Computed values

1T-Se2Ta, +1% uniaxial strain along [1-100] by r2SCAN+D3(BJ) (remark: without LO-TO splitting) -> highest phonon wavenumber at q = 0 (without LO–TO splitting) 267 1/cm
Ta2HfVN4 in P4mm by DFT-PBEsol -> atomic volume 10 Å3/atom
AgHg2InTe4 in I-42m, #121 by DFT-PBEsol -> isotropic shear modulus μ (Hill approximation) 14.24 GPa, aggregate Young's modulus Y (VRH) 38.51 GPa, elastic stiffness c11 54.47 GPa, elastic stiffness c12 37.69 GPa, elastic stiffness c13 37.78 GPa, elastic stiffness c33 54.06 GPa
pyrite-type O2Sn in Pa-3, #205, +1.5% shear strain between [110] and [001] by rigid-ion Morse (force field) -> total energy per atom referenced to zero strain 0.951 meV/atom, tangential stress 1.826 GPa
CNbRuZr in P6_3mc, #186 by DFT-PBEsol -> resistivity ρ at 300 K 62 micro-ohm cm
C2In4SSe in I-4, #82 by DFT-PBEsol -> hole effective mass (harmonic mean over directions) 0.128 m₀, isotropic shear modulus μ (Hill approximation) 36.33 GPa, aggregate Young's modulus Y (VRH) 95.08 GPa, elastic stiffness c11 116.6 GPa, elastic stiffness c12 66.12 GPa
Ag2BaCa3Ir2N2 in Fmmm, #69 by DFT-PBEsol -> E_f -0.5 eV/atom
K2Na2Se4Zr in C2/m, #12 by DFT-r2SCAN -> E_f -1.4 eV/atom